OH-terminated α-cristobalite SiO₂(101) with 4.9 single Si-OH groups per nm², band of the Mo-O stretch of OH bonded to Mo (one mode per cell) at the reacting site before the step O-MoCl3(OH)* + H2O → O-MoCl2(OH)2* + HCl (earlier: MoCl5 binds at O-H and loses Cl as HCl, then H2O replaces the grafted group's Cl with OH, releasing HCl), 1.6 nm² cell by r2SCAN+rVV10 -> mean bond length ⟨r⟩ of the stretching bonds 1.857 Å, bond-projected interatomic force constant in Cartesian coordinates 21.1 eV/Å²
fully passivated Ge(100)-2×1 with one SH on each dimer atom along one side of the row and one H on each along the other, band of the S-H stretch of SH bonded to Ge (one mode per cell), 1.3 nm² cell by PBEsol -> mean bond length ⟨r⟩ of the stretching bonds 1.358 Å
β-Si3N4(0001) with 6.0 F and 6.0 NH per nm², band of the Si-F stretch of F bonded to Si (mixed with the antisymmetric Si-N stretch of NH bonded to two Si; motion of the slab's own bonds; 9 modes per cell), 1.5 nm² cell by r2SCAN+rVV10 -> mean bond length ⟨r⟩ of the stretching bonds 1.596 Å, bond-projected interatomic force constant in Cartesian coordinates 28.2 eV/Å²
ruthenium(0001) carrying a quarter monolayer of oxygen in hcp hollows, (2×2), band of the Ru-C stretch of CH3 bonded to Ru (one mode per cell) at the reacting site after the step InMe3 → InMe2* + Me*, 1.0 nm² cell by rev-vdW-DF2 (remark: the product may have lower forms) -> mean bond length ⟨r⟩ of the stretching bonds 2.160 Å
OH-terminated α-Al₂O₃(0001) with 15.3 bridging OH nm⁻², band of the O-H stretch of hydrogen-bonded OH bonded to two Al and Hf (2 modes per cell) at the reacting site after the step O-H* + HfBr4 → O-HfBr3* + HBr, 1.4 nm² cell by PBEsol (remark: the product may have lower forms) -> mean bond length ⟨r⟩ of the stretching bonds 1.004 Å
hydroxylated (0001) face of La₂O₃ in the hexagonal phase with an areal density of 10.0 OH per nm², band of the O-H stretch of OH bonded to two La (one mode per cell) at the reacting site after the step O-H* + HfCl4 → O-HfCl3* + HCl, 1.2 nm² cell by r2SCAN+rVV10 (remark: one of several forms of this termination; the product may have lower forms) -> mean bond length ⟨r⟩ of the stretching bonds 0.961 Å, bond-projected interatomic force constant in Cartesian coordinates 50.4 eV/Å²
AlN(10-10) (bare), band of the C-H stretch of CH3 bonded to N (the 3rd highest in wavenumber of 6 such; one mode per cell) at the reacting site after the step Hf(NMe2)4 → Hf(NMe2)3* + NMe2*, 0.9 nm² cell by rev-vdW-DF2 (remark: the product may have lower forms) -> mean bond length ⟨r⟩ of the stretching bonds 1.100 Å
bare Rh(111), band of the Mo-F stretch of F bonded to Mo (one mode per cell) at the reacting site after the step MoF6 → MoF5* + F*, 1.0 nm² cell by PBEsol (remark: the product may have lower forms) -> mean bond length ⟨r⟩ of the stretching bonds 1.844 Å
amorphous InGaZnO₄ with 6.9 OH/nm², band of the O-H stretch of hydrogen-bonded OH bonded to Ga (one mode per cell) at the reacting site after the step O-H* + O-AlMe2* → (O)2AlMe* + CH4 (earlier: AlMe3 monomer binds at O-H and loses Me as CH4), 1.2 nm² cell by PBEsol (remark: one small patch, and a learned potential made the glass; another conformer than in r2SCAN+rVV10; the product may have lower forms) -> mean bond length ⟨r⟩ of the stretching bonds 0.987 Å
(-111) facet of monoclinic HfO₂ hydroxylated to 2.3 terminal and 2.3 bridging OH sites per nm², band of the O-H stretch of OH bonded to two Hf (one mode per cell) at the reacting site after the step O-H* + O-MoO2Cl* → (O)2MoO2* + HCl (earlier: MoO2Cl2 binds at O-H and loses Cl as HCl), 1.3 nm² cell by rev-vdW-DF2 (remark: other bonds also changed, which the equation doesn't show; the product may have lower forms) -> mean bond length ⟨r⟩ of the stretching bonds 0.970 Å
pristine Mo(110), band of the Si-H stretch of SiH bonded to four Mo (one mode per cell) at the reacting site after the step SiH2Cl* → SiH2* + Cl* (earlier: SiH2Cl2 dissociates at its bond to Cl), 1.1 nm² cell by rev-vdW-DF2 (remark: the product may have lower forms) -> mean bond length ⟨r⟩ of the stretching bonds 1.499 Å
otherwise hydrogen-terminated Si(110) surface, band of the Si-H stretch of SiH bonded to three Si (the lower in wavenumber of 2 such; one mode per cell) at the reacting site after the step H2O(g) → OH* + H* (at two bonded surface atoms (bare Si and bare Si)), 1.3 nm² cell by r2SCAN+rVV10 (remark: the product may have lower forms) -> mean bond length ⟨r⟩ of the stretching bonds 1.503 Å, bond-projected interatomic force constant in Cartesian coordinates 15.0 eV/Å²